DFT results

| crystal | space group | case | method | remark | formation enthalpy [eV per atom] | lab value |
|---|---|---|---|---|---|---|
| LaAlHfO5 | C2/c, #15 | - | MACE-MPA-0 (machine-learned potential) | - | -3.43 | - |
| Cd2GeSe4 | I-4 | - | MACE-MPA-0 (machine-learned potential) | - | -0.47 | - |
| WCrNi6 | Pmm2, #25 | - | PBEsol | - | -0.08 | - |
| Hg2Ga2S3Se | R3m, #160 | - | rev-vdW-DF2 | - | -0.24 | - |
| FeRu2 | I4/mmm, #139 | - | PBEsol | - | 0.11 | - |
| MgZn3S2TeSe | Pm, #6 | - | PBEsol | - | -0.76 | - |
| TaPt7 | C2/m, #12 | - | HSE06 | doubtful: it includes the strain energy of another functional's geometry | -0.52 | - |
| Co3Ge | P63/mmc | - | r2SCAN | - | 0.04 | - |
| Ir4AuSn5 | P4/mmm, #123 | - | MACE-MPA-0 (machine-learned potential) | - | 0.08 | - |
| MnGe3S2Te2 | R-3m | - | PBEsol | - | -0.16 | - |
| In3B3N4As2 | Amm2, #38 | - | rev-vdW-DF2 | - | 0.04 | - |
| CrMo2O8 | P-3m1 | - | LDA | doubtful: it includes the strain energy of another functional's geometry | -2.16 | - |
| TaAu2 | Cmmm | - | WC | doubtful: it includes the strain energy of another functional's geometry | 0.10 | - |
| BiS | P-3m1, #164 | - | r2SCAN+D3(BJ) | - | -0.38 | - |
| MgFeIrSn | F-43m, #216 | - | optB88-vdW | - | -0.01 | - |
| Zr2Ti2Si3GeTe4 | C2, #5 | - | PET-MAD-S 1.6 (machine-learned potential) | doubtful: it relaxed to a cell whose proportions differ from the given one's by over 8% | -0.78 | - |
| Cs2PdNiH6 | P-3m1, #164 | - | PBEsol | - | -0.26 | - |
| Ti4GaSn | P-6m2, #187 | - | MS-PBEl | - | -0.42 | - |
| In6AlGaP8 | Amm2, #38 | - | r2SCAN | - | -0.43 | - |
| ZnMgSe2 | Pmc21, #26 | - | OFR2 | doubtful: it includes the strain energy of another functional's geometry | -1.02 | - |
| Ag5F4Br | I4/m, #87 | - | r2SCAN | - | -1.03 | - |
| C10Cl4N4S4 | P21/c, #14 | - | SCAN+rVV10 | doubtful: it includes the strain energy of another functional's geometry | 0.06 | - |
| TiMo2Se2Te4 | P3m1, #156 | - | LDA | doubtful: it includes the strain energy of another functional's geometry | -0.48 | - |
| Cd2MgS3 | I4/mmm, #139 | - | vdW-DF-C09 | doubtful: it includes the strain energy of another functional's geometry | -1.04 | - |
| Cu2RhAl3 | P4/mmm | - | PBEsol | - | -0.50 | - |
| U3O8 | P-62m | started as Amm2 | HSE06 | doubtful: it includes the strain energy of another functional's geometry | -3.40 | U3O8 (Amm2): formation enthalpy -3571 kJ/mol (298 K) |
| Mg3SSe2 | Immm, #71 | - | SevenNet-l3i5 (machine-learned potential) | - | -1.27 | - |
| Y3Pt2AuIn3 | P-62m, #189 | - | HSE06 | - | -1.07 | - |
| Hf3Zr3PdSb2 | P-62m, #189 | - | HSE06 | doubtful: it includes the strain energy of another functional's geometry | -0.71 | - |
| RuAl2 | Fm-3m, #225 | - | LDA | - | -0.30 | - |
| Ga3P2As | Immm | - | HSE06 | doubtful: it includes the strain energy of another functional's geometry | 0.00 | - |
| Rh3Co | P63/mmc | - | r2SCAN-L | doubtful: it includes the strain energy of another functional's geometry | 0.05 | - |